First-principles data

Mn_3 cluster on uncovered β-Si3N4(0001), no chemical reaction with the support
functional: r²SCAN+rVV10
remark: this method missed its lab check; an atom lies within the surface; the surface is metastable, as it has a lower form
energy of the heaped or upright form relative to the flat-lying form: 1.28 eV